Simulation summary

When h-WO₃ (space group P6/mmm) is calculated with GGA-PBEsol (remark: doubtful: it includes the strain energy of another functional's geometry), the E_form is -2.16 eV atom⁻¹. Experimentally, WO3 (yellow, P21/c) has a formation enthalpy of -200.8 kcal/mol (298 K).
When monoclinic In₂Al₂P₃Bi (space group Pm) is calculated with WC (remark: doubtful: it includes the strain energy of another functional's geometry), the E_form is -0.17 eV atom⁻¹.
We ran PET-MAD-S 1.6 (machine-learned potential) on rhombohedral WTiC (space group R3m) and found that its E_form is -0.51 eV atom⁻¹.
We ran r2SCAN+rVV10 on Ir2Cu (space group I4/mmm) (remark: doubtful: it includes the strain energy of another functional's geometry) and found that its E_form is 0.14 eV atom⁻¹.
We ran rVV10 on trigonal WSnTe₄ (space group P3m1) and found that its E_form is 0.16 eV atom⁻¹.
We ran LDA on tetragonal NaAg₂NbS₄ (space group I4̄2m) and found that its E_form is -0.70 eV atom⁻¹.
We ran r²SCAN on CrB-type CuZr (remark: doubtful: it includes the strain energy of another functional's geometry) and found that its E_form is -0.13 eV atom⁻¹.
We ran GGA-PBE on tetragonal CdPb₄Se₅ (space group I4̄m2) and found that its E_form is -0.42 eV atom⁻¹.